Calculated properties

amorphous SiO2 with 4.1 OH per nm², etch step (*O)2SiF2 + PF5(g) → (*O)SiF3 + *OPF4 (PF5 breaking the Si-O back bond; once the site has reacted with 1 HF), at the Si that starts bonded to F at 1.57, F at 1.58, O at 1.59 and O at 1.61 Å, whose 1.59 Å bond breaks, 1.45 nm² cell | HSE06-D3(BJ)//r2SCAN+rVV10 with a ωB97M-V cluster correction (remark: not checked against measurements; one patch of a glass that a learned potential made; one site of one small amorphous model; the surface is metastable, as it has a lower form) | E$_{ads}$ = E(surface + reactant) − E(surface) − E(reactant) -0.52 eV | ΔE (separated reactants → product) -0.58 eV
H-terminated Si(100)-(2×1), one H per dimer atom, etch step (*Si)2SiCl2 + Cl(g) → (*Si)SiCl3 + *Si• (Cl• breaking the Si-Si back bond; once the site has reacted with 1 HCl), surface area of 1.18 nm² per cell | r2SCAN+rVV10 (remark: not checked against measurements; the radical is already chemically bound; without the halogen atom's spin-orbit coupling) | E$_{ads}$ of the reactant prior to reaction (more negative = stronger binding) -1.35 eV